Computed values

Q: What does LDA give for trigonal C1 Ge5 in No. 156?
A: The DOS near EF (about ±0.2 eV) is 0.095 states/eV per atom.

Q: What does LDA give for rhombohedral As2 Co1 Ni1 Si2 in No. 160?
A: The DOS near EF (about ±0.2 eV) is 0.428 states/eV per atom.

Task: estimate the SCAN result for tetragonal Pt1 Ru1 Si2 Zr1 in No. 119.
Answer: DOS near EF (about ±0.2 eV) 0.334 states/eV per atom

Q: What does PBE give for cubic Cu3 Sn1 in No. 225 (on the lattice of Ni3Sn)?
A: The DOS near EF (about ±0.2 eV) is 0.197 states/eV per atom and the Fermi-surface average of vF is 12.98 10⁵ m/s.

Task: estimate the PBE+SOC result for LiWRu2 in Fm-3m.
Answer: DOS near EF (about ±0.2 eV) 0.735 states/eV per atom and Fermi-surface average of vF 3.797 10⁵ m/s

Task: estimate the PBEsol result for cubic Cl1 F6 K2 Pb1 in No. 225 (at 2 GPa).
Answer: DOS near EF (about ±0.2 eV) 0.716 states/eV per atom

Task: estimate the r2SCAN result for BaCa in Pm-3m.
Answer: DOS near EF (about ±0.2 eV) 1.690 states/eV per atom and Fermi-surface average of vF 2.314 10⁵ m/s

Q: What does LDA give for tetragonal ordered Ta₀.₅Nb₀.₅Co₃ in No. 123?
A: The DOS near EF (about ±0.2 eV) is 0.994 states/eV per atom.